Computed values

PET-OMat-S (machine-learned potential) run on CdSe (Fm-3m), +3.6% uniaxial strain along [111], other dimensions held finished: ΔE vs. the undeformed cell = 9.024 meV per atom, uniaxial stress σ (positive in tension) = 3.276 GPa
RPBE run on NaAg2BiS4 (I-42m, tetragonal) (remark: doubtful: it includes the strain energy of another functional's geometry) finished: formation energy = -0.15 eV atom⁻¹
PET-OMAD-S (machine-learned potential) run on SnGe (F-43m) finished: bulk modulus = 49 GPa
PBE+D3(BJ) run on TaMoSb2Cl2 (P-6m2, hexagonal) finished: mass per unit volume = 7.912 g cm⁻³, nearest-neighbor distance averaged over all atoms = 2.670 Å, cell parameter a = 3.175 Å, lattice parameter c = 14.21 Å, mean bond length between the Sb site and its 3 nearest neighbours = 2.789 Å
DFT (PBEsol) run on LiAgPtSn (F-43m) finished: volume per atom = 16.3 A^3/atom
MACE-MPA-0 (machine-learned potential) run on AlB2-type ScB2 (P6/mmm), -0.5% uniaxial strain along [1-100] finished: ΔE vs. the undeformed cell = 0.359 meV per atom, uniaxial stress σ (positive in tension) = -2.292 GPa
GFN1-xTB (tight binding) run on InGa2Al2P5 (R3m, rhombohedral), +1.5% isotropic strain within the (11-20) plane finished: ΔE vs. the undeformed cell = 4.376 meV per atom, average in-plane stress (tensile positive) = 2.034 GPa
PET-MAD-S 1.6 (machine-learned potential) run on cadmium phosphide (P-3m1, trigonal) finished: C11 = 84.39 GPa, C12 = 74.33 GPa, C13 = 43.11 GPa, C33 = 95.08 GPa, C44 = 0.54 GPa